We ran PBE0@PBE on InAlPAs in #25 (+3% biaxial strain parallel to (001), zero out-of-plane strain) and found that its computed minimum direct band gap is 1.884 eV.
When antiperovskite Li<sub>3</sub>OCl is calculated with hybrid DFT (HSE06), the computed minimum direct band gap is 6.460 eV.
When Li8HfO6 in R-3 is calculated with DFT-PBE, the computed minimum direct band gap is 5.564 eV.
We ran DFT (r2SCAN) on Cu<sub>2</sub>InAlO<sub>4</sub> in #44 and found that its computed minimum direct band gap is 1.301 eV.